Simulation summary

compound & symmetry & case & lab value & method & remark & result \\
\hline
cubic Eu3BaO4 & Pm-3m & - & - & MACE-MPA-0 (machine-learned potential) & - & bulk modulus K 77 GPa \\
chalcopyrite InLiSe2 & I-42d & - & - & DFT-PBEsol & - & formation energy per atom -0.8 eV/atom \\
monoclinic NaH3SeO5 & Cc & - & - & DFT-PBEsol & - & average volume per atom 12 Å3/atom \\
rhombohedral MnPbI4 & R-3m & - & - & r2SCAN+rVV10 & - & highest spin moment of any atom 4.581 Bohr magnetons \\
ZrSnS4 & P2/m & sheet, 1 layer & - & revTPSS & - & electron affinity 6.3 eV \\
tetragonal Al2AsP & P-4m2 & P-site Se (SeP), 1/8 substitution & - & DFT-PBE & - & lattice constant a 3.984 Å; cell length c 5.624 Å; average distance from the dopant site to its 4 nearest neighbors 2.565 Å; relative change in volume per atom 0.463 % \\
Si2CGe & Pmc21 & (110) surface, 15.1 Å film & - & DFT-PBE & - & surface formation energy 0.5 J m⁻² \\
SnGeO4 & Pnc2 & neutral Ge vacancy, 24-atom cell, from the pure elements & - & DFT-PBEsol & - & defect formation enthalpy ΔH_f 11.5 eV \\
β-MoB & Cmcm & (001) face, film 9.2 angstroms in thickness & - & PW91 & doubtful: it includes the strain energy of another functional's geometry & surface formation energy 3.5 J m⁻² \\
trigonal VMoS3Se & P3m1 & vanadium-site Nb (Nb_V), 1/4 substitution & - & vdW-DF & - & density of states within about 0.4 eV of the Fermi energy 0.260 states/eV per atom; spin polarisation near the Fermi level -14.71 %; net spin magnetization integrated over the cell 3.217 Bohr magnetons; highest spin moment of any atom 0.890 Bohr magnetons \\
hexagonal MoSe2 & P6_3/mmc & ε_biaxial = -3%, strain plane (0001) & unstrained MoSe2 (2H, P63/mmc): band gap = 1.09 eV (bulk) & vdW-DF-C09 & - & calculated largest gap near E_F 0.830 eV; calculated occupied-unoccupied gap 0.830 eV \\
rhombohedral Bi3Pt2Sb & R-3 & Sb-site Al (AlSb), 1/4 substitution & - & DFT-r2SCAN & - & substitution energy E_sub 0.7 eV \\